DFT results

HSE06 hybrid DFT run on Ca2ZnSn [Fm-3m] finished: computed band gap including spin-orbit coupling = 0.00 eV